First-principles data

1. Mg2PtSn (P4/mmm, no. 123), Al_Pt, 1 in every 8 substituted: r²SCAN unit-cell edge length a 3.128 angstrom, c lattice constant 7.979 angstrom, average bond length at the dopant site (8 nearest neighbors) 2.849 angstrom, relative variation of the volume per atom 1.491 %
2. CrSeI (P21/m, no. 11): r2SCAN+rVV10 unit-cell edge length a 6.500 angstrom, unit-cell edge length b 3.761 angstrom, c lattice constant 6.609 angstrom, crystal density 5.310 g/cm3, average nearest-neighbor distance ⟨dNN⟩ 2.581 angstrom, cell angle beta (conventional cell) 93.25 degrees
3. Hg5Zn2Se2Te5 (Cm, no. 8), Cd_Hg (site 5 of 5), 1 in every 15 substituted: GGA-PBEsol unit-cell edge length a 7.687 angstrom, unit-cell edge length b 4.437 angstrom, c lattice constant 25.56 angstrom, average bond length at the dopant site (4 nearest neighbors) 2.776 angstrom, relative variation of the volume per atom -0.057 %
4. Pd2Ge (P31m, no. 157), Sb_Ge (site 2 of 2), 1 in every 9 substituted: r²SCAN unit-cell edge length a 6.724 angstrom, c lattice constant 3.519 angstrom, average bond length at the dopant site (9 nearest neighbors) 2.718 angstrom, relative variation of the volume per atom 1.841 %
5. ordered ZnS0.875Se0.125 (P-4m2, no. 115), Hg_Zn (site 3 of 4), 12.5% Hg doping: HSE unit-cell edge length a 3.896 angstrom, c lattice constant 22.17 angstrom, average bond length at the dopant site (4 nearest neighbors) 2.540 angstrom, relative variation of the volume per atom 3.392 %
6. ZnTe (P-3m1, no. 164): r2SCAN+D3(BJ) unit-cell edge length a 4.268 angstrom, c lattice constant 7.146 angstrom
7. HfSnS4 (P21/m, no. 11): HSE06+D3 unit-cell edge length a 8.728 angstrom, unit-cell edge length b 3.626 angstrom, c lattice constant 8.799 angstrom, crystal density 5.077 g/cm3, average nearest-neighbor distance ⟨dNN⟩ 2.526 angstrom, cell angle beta (conventional cell) 92.25 degrees
8. Ga5Al3Se7S (P3m1): r2SCAN+D3(BJ) unit-cell edge length a 7.460 angstrom, c lattice constant 32.24 angstrom
9. ordered CdS0.75Se0.25 (R3m, no. 160), In_Cd (site 1 of 8), 1 in every 24 substituted: r²SCAN unit-cell edge length a 4.212 angstrom, average bond length at the dopant site (4 nearest neighbors) 2.543 angstrom, relative variation of the volume per atom 0.737 %
10. Sr3FeN3 (P63/m, no. 176), Ba_Sr, 1 in every 12 substituted: r²SCAN unit-cell edge length a 7.666 angstrom, c lattice constant 5.306 angstrom, average bond length at the dopant site (5 nearest neighbors) 2.802 angstrom, relative variation of the volume per atom 1.697 %
11. Mn4ZnN3 (P63/mmc, no. 194), O_N (site 1 of 2), 5.56% O doping: r²SCAN unit-cell edge length a 2.947 angstrom, c lattice constant 22.80 angstrom, average bond length at the dopant site (6 nearest neighbors) 2.140 angstrom, relative variation of the volume per atom 0.435 %
12. MgSiO3 (Imm2), F substituting for O (site 1 of 4), 1 in 18: r²SCAN unit-cell edge length a 2.795 angstrom, unit-cell edge length b 10.83 angstrom, c lattice constant 5.889 angstrom, d_avg (doped site to nearest atom) 1.988 angstrom, relative variation of the volume per atom 3.800 %
13. KLaTi2O6 (Amm2, no. 38), H_O (site 3 of 3), 1 in every 24 substituted: GGA-PBEsol unit-cell edge length a 7.787 angstrom, unit-cell edge length b 5.500 angstrom, c lattice constant 5.500 angstrom, average bond length at the dopant site (2 nearest neighbors) 2.057 angstrom, relative variation of the volume per atom 0.069 %
14. LiLa2FeO6 (R-3, no. 148), Sc_Fe, 1 in every 4 substituted: r²SCAN (remark: not the ground state) unit-cell edge length a 5.526 angstrom, c lattice constant 13.14 angstrom, average bond length at the dopant site (6 nearest neighbors) 2.034 angstrom, relative variation of the volume per atom 3.310 %
15. ThTl2Au2Te4 (C2/m, no. 12), Cd_Tl, 1 in every 8 substituted: GGA-PBEsol unit-cell edge length a 16.89 angstrom, unit-cell edge length b 4.521 angstrom, c lattice constant 8.400 angstrom, relative variation of the volume per atom -0.298 %
16. Sb2Se2Te (R3m, no. 160), Ir_Sb (next to 6 Se), 1 in every 14 substituted: r2SCAN+rVV10 unit-cell edge length a 4.092 angstrom, c lattice constant 29.39 angstrom, average bond length at the dopant site (6 nearest neighbors) 2.537 angstrom, relative variation of the volume per atom -1.844 %
17. MgSO4 (I-4, no. 82), S-site vanadium, 1 in every 4 substituted: r²SCAN unit-cell edge length a 5.349 angstrom, c lattice constant 7.874 angstrom, average bond length at the dopant site (4 nearest neighbors) 1.704 angstrom, relative variation of the volume per atom 10.54 %
18. CrAlSe3 (Cmc21, no. 36): r2SCAN+rVV10 unit-cell edge length a 3.774 angstrom, unit-cell edge length b 19.37 angstrom, c lattice constant 6.138 angstrom, crystal density 4.677 g/cm3, average nearest-neighbor distance ⟨dNN⟩ 2.403 angstrom, average nearest-neighbor distance around Al (CN = 4) 2.383 angstrom
19. ordered Cd0.5Zn0.5O (Cm, no. 8), Cu_Cd (site 2 of 2), 12.5% Cu doping: r²SCAN unit-cell edge length a 11.15 angstrom, unit-cell edge length b 3.326 angstrom, c lattice constant 5.959 angstrom, average bond length at the dopant site (4 nearest neighbors) 1.990 angstrom, relative variation of the volume per atom -2.300 %
20. CrRh2 (P63/mmc, no. 194): GGA-PBEsol unit-cell edge length a 2.643 angstrom, c lattice constant 12.71 angstrom, crystal density 11.13 g/cm3, average nearest-neighbor distance ⟨dNN⟩ 2.510 angstrom, minimum atomic pair distance r_min 2.510 angstrom
21. Pt2AgTe3 (P-3m1): r²SCAN unit-cell edge length a 7.965 angstrom, c lattice constant 5.368 angstrom
22. ordered Ta0.5Nb0.5P (C2, no. 5), Zr_Ta (site 2 of 2), 1 in every 9 substituted: r²SCAN unit-cell edge length a 4.723 angstrom, unit-cell edge length b 11.48 angstrom, c lattice constant 7.467 angstrom, average bond length at the dopant site (6 nearest neighbors) 2.589 angstrom, relative variation of the volume per atom 0.823 %
23. Mg3Cd3Se5Te (P3m1, no. 156), P_Se (site 5 of 5), 1 in every 20 substituted: r²SCAN unit-cell edge length a 4.326 angstrom, c lattice constant 21.10 angstrom, average bond length at the dopant site (4 nearest neighbors) 2.512 angstrom, relative variation of the volume per atom -0.304 %
24. SrB2S4 (P2/m, no. 10), O_S (site 2 of 2), 1 in every 16 substituted: HSE unit-cell edge length a 5.093 angstrom, unit-cell edge length b 10.26 angstrom, c lattice constant 10.27 angstrom, average bond length at the dopant site (2 nearest neighbors) 1.459 angstrom, relative variation of the volume per atom -2.381 %